Computed values

Crystal, Space group, System, Theory, Result, lab value
rocksalt cadmium(II) selenide, -, at 2 GPa, DFT-PBEsol, density of electronic states g(E) within roughly 0.2 eV on either side of the Fermi level 0.306 states/eV per atom; average Fermi velocity 4.371 10⁵ m/s; shear modulus (VRH average) 32.37 GPa; Young's modulus (Voigt–Reuss–Hill average) 85.72 GPa; elastic tensor component C11 142.9 GPa; elastic tensor component C12 50.35 GPa, "CdSe (P63mc) at ambient pressure: shear modulus 15.3 GPa, Young's modulus 50 GPa"
NbRh, #221, -, optPBE-vdW, density of electronic states g(E) within roughly 0.2 eV on either side of the Fermi level 1.790 states/eV per atom; average Fermi velocity 3.892 10⁵ m/s, -
TiCuAl6, Fm-3m, -, DFT-HSE06, density of electronic states g(E) within roughly 0.2 eV on either side of the Fermi level 0.246 states/eV per atom; shear modulus (VRH average) 62.88 GPa; Young's modulus (Voigt–Reuss–Hill average) 157.6 GPa; elastic tensor component C11 170.3 GPa; elastic tensor component C12 74.80 GPa; elastic tensor component C44 75.58 GPa, -
TaAu2, P6/mmm, -, DFT-r2SCAN, density of electronic states g(E) within roughly 0.2 eV on either side of the Fermi level 0.291 states/eV per atom; average Fermi velocity 6.807 10⁵ m/s, -